DFT results

ωB97M-V/SMD//B3LYP-D4 with no outer waters predicts that aqueous [TiO(C2H4NO2)2(OH)2]²⁻ (distorted octahedral, singlet, ligand bound by 2 amine N and 1 carboxyl O; ligand, in any protonation state: glycinate) has a Wiberg bond index (WBI) for Ti–O(carboxyl) of 0.34, a lowest Wiberg bond order from Ti to the ligand's amine N of 0.13, a greatest Ti–amino N bond order (Wiberg) to the ligand of 0.31, a Wiberg bond index (WBI) of the Ti–oxo bond of 1.80, a minimum Ti–OH Wiberg bond order of 0.72 and a Ti–OH Wiberg bond order (highest value) of 0.73.